Computed values

When Bi replacing Zr (site 1 of 2) in ordered Zr$_{0.375}$Ti$_{0.625}$N (space group R$\bar{3}$m) (16.7% Bi doping) is calculated with DFT-r2SCAN, the density of states within about 0.4 eV of the Fermi energy is 0.367 states/eV per atom.

When SnGe$_2$SiSe$_4$S$_4$ (space group P2) is calculated with MS1, the formation energy from the elements is -0.38 eV atom⁻¹.

When a neutral O vacancy (site 5 of 5) in H4MnPO5F (space group P-1) (24-atom cell) is calculated with PBEsol+DMFT, the largest long-lived d-shell local moment in the paramagnetic state is 4.872 μ_B and the max. d-shell μ$_{inst}$ is 4.885 μ_B.

When B replacing Hg in cinnabar-type mercury selenide (site fraction 1/12) is calculated with PET-OMat-S (machine-learned potential), the substitution energy is 1.12 eV.

We ran DFT-PBEsol on an isolated sheet of tungsten diselenide and found that its CBM depth below vacuum is 3.46 eV.

When Ta4W5 (space group I4/mmm) is calculated with DFT-PBEsol, the density of states within about 0.4 eV of the Fermi energy is 0.648 states/eV per atom.

We ran PBEsol+DMFT on C replacing N (next to 3 Nb and 3 Ta) in TaNbVN$_3$ (space group P3m1) (8.33% C doping) and found that its largest long-lived d-shell local moment in the paramagnetic state is 0.102 μ_B and its max. d-shell μ$_{inst}$ is 1.685 μ_B.

We ran PET-OMAD-S (machine-learned potential) on a (001)-oriented surface of Hf$_2$Zn$_3$ (space group Cmcm) (8.4 Å thin film) and found that its surface energy per unit area is 1.72 J/m².

When Sn replacing Al (site 2 of 2) in Ga$_2$Al$_2$BAs$_5$ (space group R3m) (site fraction 1/8) is calculated with DFT-HSE06 (remark: doubtful: it includes the strain energy of another functional's geometry), the substitution energy is 2.29 eV.

When Li replacing Ga (site 1 of 3) in Zr$_3$Ga$_5$ (space group Cmcm) (site fraction 1/20) is calculated with DFT-PBEsol, the density of states within about 0.4 eV of the Fermi energy is 0.402 states/eV per atom.

When a (11$\bar{2}$0)-oriented surface of ScHfN (space group P3m1) (4.8 Å thin film) is calculated with DFT-HSE06, the workfunction is 3.08 eV.

We ran HISS on a 2D sheet of Ca1 Cl6 Mn1 and found that its theoretical largest energy gap near the Fermi level is 3.155 eV, its theoretical ε(lowest unoccupied) − ε(highest occupied) is 3.155 eV and its maximum local spin moment is 3.300 μ_B.